Relaxed structures from a DFT study of a vacancy of Zn next to interstitial H in ZnSe (F-43m)

They can include metastable forms, forms that only their symmetry keeps from distorting, and reference structures, such as a clean host or a free molecule. Many lattices were held, and may come from another functional. Learned potentials proposed many of the starting structures, and made any amorphous part.

A supercell with the defect (1 H, 108 Se and 107 Zn atoms, charge -1), relaxed in r2SCAN:
216
Lattice="0 16.9995 0 -16.9995 0 0 0 0 16.9995" pbc="T T T"
Zn -5.649 0.019 0.004
Zn -11.342 5.668 0
Zn -5.637 5.668 -0.001
Zn 0 11.323 0.001
Zn -8.495 14.172 -0.001
Zn -2.828 14.173 -0.001
Zn -2.753 2.914 0.066
H -16.336 6.33 0.679
Se -1.314 4.348 1.345
Se -15.582 1.432 1.416
Se -9.911 1.414 1.414
Se -4.233 1.434 1.407
Se -12.751 4.223 1.395
Se -7.076 4.251 1.414
Se -9.913 7.08 1.412
Se -4.234 7.082 1.417
Se -12.75 9.916 1.411
Se -7.082 9.915 1.417
Se -1.445 9.915 1.395
Se -15.586 12.753 1.413
Se -9.915 12.752 1.416
Se -4.253 12.755 1.414
Se -12.75 15.584 1.417
Se -7.076 15.589 1.412
Se -1.415 15.59 1.414
Se -15.475 7.19 1.527
Zn -14.181 0.013 2.817
Zn -8.495 0 2.83
Zn -2.836 0.012 2.828
Zn -11.336 2.83 2.826
Zn -5.651 2.831 2.829
Zn -0.083 2.869 2.762
Zn -2.793 5.576 2.76
Zn -8.493 5.661 2.828
Zn -11.329 8.494 2.824
Zn -5.65 8.485 2.818
Zn -14.173 11.34 2.825
Zn -8.498 11.33 2.83
Zn -2.84 11.333 2.825
Zn -11.338 14.167 2.831
Zn -5.664 14.17 2.833
Zn -0.004 14.174 2.83
Zn -14.118 5.574 2.882
Zn -0.092 8.546 2.879
Se -12.749 1.415 4.249
Se -7.081 1.417 4.249
Se -1.414 1.415 4.25
Se -9.916 4.248 4.247
Se -4.251 4.252 4.25
Se -7.082 7.085 4.248
Se -1.444 7.062 4.25
Se -9.919 9.915 4.247
Se -4.251 9.916 4.249
Se -12.752 12.745 4.246
Se -7.084 12.75 4.249
Se -1.418 12.749 4.247
Se -15.581 15.584 4.248
Se -9.916 15.582 4.248
Se -4.249 15.585 4.249
Se -15.604 4.224 4.251
Se -12.747 7.08 4.253
Se -15.586 9.918 4.251
Zn -11.333 0.001 5.665
Zn -5.664 0.003 5.667
Zn -0.002 0.005 5.662
Zn -14.173 2.83 5.663
Zn -8.497 2.833 5.666
Zn -2.834 2.832 5.653
Zn -11.327 5.658 5.672
Zn -5.661 5.664 5.66
Zn 0.001 5.67 5.66
Zn -14.175 8.494 5.672
Zn -8.498 8.497 5.664
Zn -2.838 8.493 5.667
Zn -11.336 11.332 5.663
Zn -5.663 11.333 5.663
Zn -0.004 11.338 5.673
Zn -14.167 14.167 5.66
Zn -8.499 14.168 5.666
Zn -2.834 14.168 5.663
Se -15.584 1.414 7.088
Se -9.915 1.417 7.083
Se -4.248 1.418 7.085
Se -12.751 4.248 7.083
Se -1.417 4.249 7.081
Se -7.081 4.25 7.084
Se -15.586 7.081 7.088
Se -9.913 7.084 7.085
Se -4.253 7.082 7.088
Se -12.751 9.915 7.08
Se -7.084 9.917 7.082
Se -1.418 9.914 7.083
Se -9.917 12.748 7.081
Se -15.582 12.752 7.085
Se -4.249 12.751 7.083
Se -12.749 15.582 7.082
Se -7.083 15.583 7.083
Se -1.416 15.584 7.083
Zn -14.168 0 8.503
Zn -8.498 0.002 8.501
Zn -2.828 0.006 8.504
Zn -11.333 2.833 8.502
Zn -5.661 2.836 8.503
Zn -0.001 2.836 8.506
Zn -14.17 5.661 8.508
Zn -8.494 5.667 8.504
Zn -2.828 5.665 8.504
Zn -11.335 8.497 8.502
Zn -5.669 8.5 8.503
Zn -0.006 8.496 8.51
Zn -14.169 11.329 8.502
Zn -8.499 11.331 8.5
Zn -2.832 11.331 8.502
Zn -11.332 14.167 8.5
Zn -5.664 14.169 8.501
Zn -0.001 14.173 8.503
Se -12.749 1.416 9.917
Se -7.081 1.417 9.917
Se -1.417 1.421 9.923
Se -4.246 4.249 9.922
Se -15.585 4.25 9.923
Se -9.914 4.25 9.916
Se -12.751 7.084 9.918
Se -7.078 7.081 9.921
Se -1.416 7.082 9.924
Se -15.581 9.914 9.919
Se -9.917 9.916 9.915
Se -4.25 9.917 9.917
Se -12.749 12.749 9.915
Se -7.083 12.75 9.916
Se -1.416 12.752 9.916
Se -15.585 15.588 9.922
Se -9.915 15.583 9.916
Se -4.248 15.584 9.917
Zn -16.995 0.017 11.348
Zn -11.332 0.002 11.335
Zn -5.66 0.006 11.339
Zn -14.169 2.83 11.348
Zn -8.496 2.835 11.338
Zn -11.339 5.662 11.337
Zn -5.65 5.672 11.349
Zn -8.497 8.499 11.331
Zn -2.835 8.497 11.346
Zn -11.337 11.332 11.337
Zn -5.663 11.334 11.337
Zn -0.003 11.327 11.336
Zn -14.165 14.168 11.335
Zn -8.498 14.169 11.335
Zn -2.83 14.17 11.341
Zn -2.817 2.852 11.359
Zn 0 5.668 11.365
Zn -14.182 8.483 11.352
Se -12.749 4.251 12.747
Se -9.912 7.081 12.746
Se -12.75 9.915 12.748
Se -7.083 9.917 12.749
Se -1.416 9.918 12.747
Se -9.916 12.75 12.749
Se -15.585 12.754 12.746
Se -4.249 12.753 12.75
Se -12.749 15.584 12.749
Se -7.081 15.584 12.75
Se -15.59 1.432 12.764
Se -9.914 1.417 12.75
Se -4.246 1.42 12.753
Se -7.077 4.249 12.753
Se -1.411 4.256 12.775
Se -15.584 7.082 12.768
Se -4.235 7.076 12.764
Se -1.417 15.589 12.753
Zn -14.17 0.011 14.162
Zn -8.495 0.005 14.171
Zn -2.812 0.026 14.186
Zn -11.346 2.832 14.164
Zn -16.933 2.912 14.243
Zn -5.639 2.853 14.183
Zn -14.242 5.573 14.206
Zn -8.496 5.665 14.171
Zn -2.756 5.732 14.245
Zn -0.094 8.426 14.205
Zn -11.336 8.49 14.163
Zn -5.655 8.496 14.164
Zn -14.176 11.331 14.159
Zn -8.498 11.331 14.167
Zn -2.837 11.321 14.163
Zn -11.336 14.166 14.165
Zn -5.658 14.171 14.169
Zn -0.001 14.172 14.171
Se -12.748 1.414 15.584
Se -7.075 1.422 15.581
Se -1.41 1.443 15.588
Se -9.919 4.249 15.582
Se -4.225 4.256 15.589
Se -12.753 7.059 15.556
Se -7.077 7.081 15.583
Se -15.607 9.915 15.555
Se -9.918 9.913 15.58
Se -4.254 9.918 15.583
Se -12.752 12.749 15.581
Se -1.418 12.747 15.582
Se -7.082 12.752 15.582
Se -15.584 15.589 15.583
Se -9.914 15.583 15.582
Se -4.245 15.59 15.581
Se -15.657 4.346 15.684
Se -1.322 7.011 15.683
Zn -14.238 2.868 16.912
Zn -2.8 8.429 16.91
Zn -14.126 8.542 16.906
Zn -11.335 0.003 16.996
Zn 0 0.031 16.998
Zn -8.493 2.836 16.998
Zn -8.492 8.496 16.993
Zn -11.328 11.337 16.995
Zn -5.664 11.328 16.997
Zn -14.17 14.174 16.995
